Calculated properties

When GaCa3N3 (space group No. 176) is calculated with DFT (r2SCAN), the Ca c-axis RMS displacement at 298 K is 0.079 Å, the u_rms,⊥c(Ca, 298 K) is 0.079 Å, the Ga c-axis RMS displacement at 298 K is 0.079 Å, the u_rms,⊥c(Ga, 298 K) is 0.067 Å, the N c-axis RMS displacement at 298 K is 0.086 Å and the u_rms,⊥c(N, 298 K) is 0.078 Å. We ran r²SCAN+rVV10 on Y2BaS4 (space group No. 63) and found that its Ba a-axis RMS displacement at 298 K is 0.083 Å, its b-axis RMS displacement of Ba at 298 K is 0.108 Å, its Ba c-axis RMS displacement at 298 K is 0.109 Å, its Y a-axis RMS displacement at 298 K is 0.082 Å, its b-axis RMS displacement of Y at 298 K is 0.086 Å and its Y c-axis RMS displacement at 298 K is 0.089 Å. When AgMn2InSe4 (space group I-42m) is calculated with r²SCAN+rVV10, the Se c-axis RMS displacement at 298 K is 0.135 Å and the u_rms,⊥c(Se, 298 K) is 0.132 Å. When Ba2YSe3 (space group C2/m) is calculated with r²SCAN+rVV10, the Se a-axis RMS displacement at 298 K is 0.098 Å, the b-axis RMS displacement of Se at 298 K is 0.098 Å and the Se c-axis RMS displacement at 298 K is 0.096 Å. When ScNi2SbO6 (space group No. 146) is calculated with r²SCAN+U, the O c-axis RMS displacement at 298 K is 0.072 Å and the u_rms,⊥c(O, 298 K) is 0.068 Å. When K2Mn3V2O11C (space group No. 176) is calculated with r²SCAN+U, the K c-axis RMS displacement at 298 K is 0.106 Å, the u_rms,⊥c(K, 298 K) is 0.127 Å, the Mn c-axis RMS displacement at 298 K is 0.091 Å, the u_rms,⊥c(Mn, 298 K) is 0.088 Å, the V c-axis RMS displacement at 298 K is 0.069 Å and the u_rms,⊥c(V, 298 K) is 0.076 Å. When Ti2CsCl7 (space group No. 13) is calculated with r²SCAN+U+rVV10, the Cs a-axis RMS displacement at 298 K is 0.154 Å, the b-axis RMS displacement of Cs at 298 K is 0.153 Å, the Cs c-axis RMS displacement at 298 K is 0.165 Å, the Ti a-axis RMS displacement at 298 K is 0.126 Å, the b-axis RMS displacement of Ti at 298 K is 0.105 Å and the Ti c-axis RMS displacement at 298 K is 0.108 Å. When InBiO3 (space group No. 33) is calculated with DFT (r2SCAN), the Bi a-axis RMS displacement at 298 K is 0.079 Å, the b-axis RMS displacement of Bi at 298 K is 0.081 Å, the Bi c-axis RMS displacement at 298 K is 0.085 Å, the In a-axis RMS displacement at 298 K is 0.070 Å, the b-axis RMS displacement of In at 298 K is 0.070 Å and the In c-axis RMS displacement at 298 K is 0.075 Å.